Calculated properties

With HSE06, we obtain for the (010) surface of Ba3(CO3)Cl4 [Pnma] (Cl termination above Ba and O, from the bulk band edges) an ionization potential (IP) of 6.57 eV.

With r2SCAN with HSE06 band edges, we obtain for Zr on La's site in La6MoO12 [R-3] (remark: further charges may be stable) a charge-state transition level (+1/0) referenced to the VBM of 2.70 eV and a charge-state transition level (+1/0) under the CBM of 1.02 eV.

With HSE06, we obtain for a W–Al defect pair (W_{Hf}–Al_{Hf}) in ordered Hf0.5Zr0.5O2 [Pc] (chemically ordered alloy) (remark: some electrons of Al_Hf–W_Hf(-5) may be the host's own; Al_Hf–W_Hf(-5) may not be converged; some electrons of W_Hf(-6) may be the host's own; W_Hf(-6) may not be converged; the host may rearrange around W_Hf(-6)) an Eb (positive = bound) for n-type limit, EF = Ec of -0.14 eV.

With r2SCAN+rVV10 with HSE06 band edges, we obtain for an O-for-S substitution in HfS3 [Cmcm] (4c (0, 0.72, 0.25)) a PL FWHM (300 K, hole capture, initial charge -2) of 0.43 eV.

Calculations on the H interstitial in K3(CO3)F [R-3c] (defect formation energy minimized over growth conditions) with r2SCAN with HSE06 band edges yield a formation energy for EF in the middle of the band gap of 2.09 eV.

Calculations on a random alloy of Hf0.743Zr0.257S2 [P-3m1] with HSE06 yield a computed Eg of 1.78 eV.

With HSE06, we obtain for an O-site vacancy in SrAs2O6 [P-31m] a charge-state transition level (-1/-2) referenced to the VBM of 4.77 eV and a charge-state transition level (-1/-2) under the CBM of 0.83 eV.

With r2SCAN with HSE06 band edges, we obtain for Ti vacancy in Fe2TiSi [Fm-3m] a zero-phonon line for hole capture in charge state -4 of 1.10 eV, a relaxation energy for hole capture in charge state -4 of 0.28 eV, a mean phonon energy of the q → q + 1 hole-capture transition with q = -4 of 24 meV, a Huang–Rhys factor (lower bound) for hole capture in the -4 charge state of 12.0, a classical activation barrier to radiationless hole capture at a centre of charge -4 of 0.59 eV and a luminescence band maximum for radiative capture of a hole by the defect with charge -4 of 0.82 eV.